Computed values

Crystal & Symmetry & Case & Functional & Result & lab value \\
\hline
hcp copper & P6_3/mmc & - & vdW-DF & lowest optical phonon at the zone centre (negative if imaginary) 79.97 cm⁻¹ & - \\
monoclinic BaPbN2C2S2Cl2 & Pm & uniaxially strained by -2.4% along [010] & revTPSS & calculated smallest direct gap 3.156 eV & - \\
orthorhombic YSc2N3 & Cmcm & uniaxially strained by -0.75% along [010] & DFT (r2SCAN) & mean electron effective mass 0.40 m_e & - \\
tetragonal hafnium(IV) selenide & P4_2/nmc & at 0.5 GPa & revPBE & calculated band gap 0.24 eV & HfSe2 (P-3m1): band gap = 1.13 eV (n-type) \\